| Crystal | Space group | System | Method | Remark | Electron effective mass m* [m_0] |
|---|---|---|---|---|---|
| monoclinic PtZrS4 | P2/m | -1.5% biaxial strain in the (100) plane | PBE+rVV10L | - | 0.46 |
| HfPbSi2O8 | I-4m2 | - | GGA-PBEsol | - | 0.35 |
| rhombohedral ordered Mg0.5Cd0.5Ge0.5Si0.5O3 | R3 | - | r²SCAN | - | 0.32 |
| In4GaAlN6 | Cm | - | r²SCAN | - | 0.10 |
| beta-Ge3N4 | P63/m | +2% uniaxial strain along [0001], other dimensions held | GGA-PBE | - | 0.22 |
| cubic HfOS | P213 | - | LDA | doubtful: the k-points may have missed a band edge, or a crossing of bands | 1.01 |
| trigonal Sc2Ge2Te5 | P-3m1 | - | rev-vdW-DF2 | - | 0.50 |
| rhombohedral ordered AlP0.2As0.8 | R3m | on the lattice of Ga5PAs4 | LDA | - | 0.36 |
| TiSnSi2O8 | Immm | on the lattice of SnGeSi2O8 | GGA-PBEsol | doubtful | 1.90 |
| SnZn3O4 | Cm | - | GGA-PBE | - | 0.62 |
| rhombohedral AlInO3 | R3 | - | GGA-PBE | - | 0.28 |
| HfTiO4 | C2/m | +0.8% biaxial strain in the (001) plane | GGA-PBEsol | - | 0.81 |
| tetragonal KN3 | P4/mmm | on the lattice of RbN3 | LDA | - | 0.68 |
| NaCuCl2 | R-3m | - | r²SCAN | - | 0.35 |
| tetragonal SeO2 | P41212 | - | optB88-vdW | doubtful | 1.40 |
| CdPb2Te3 | P-3m1 | - | rSCAN | - | 0.18 |
| tetragonal HfGeO4 | P-4m2 | on the lattice of HfVO4 | revTPSS | - | 0.23 |
| monoclinic AlGa2N3 | Cc | -3% biaxial strain in the (001) plane | vdW-DF-cx | - | 0.22 |
| rutile GeO2 | P42/mnm | +0.8% uniaxial strain along [100] | GGA-PBEsol | - | 0.21 |
| YI3 | - | 2D sheet | GGA-PBEsol | - | 1.35 |
| AlGa3P4 | P-43m | - | GGA-PBEsol | - | 0.31 |
| SnGeSiO6 | P2 | - | GGA-PBE | - | 0.48 |
| rhombohedral ordered Ga0.8Al0.2N | R3m | - | optB88-vdW | - | 0.17 |
| orthorhombic ordered Mo0.75W0.25S2 | Imm2 | +1.5% uniaxial strain along [001] | GGA-PBE | doubtful | 0.61 |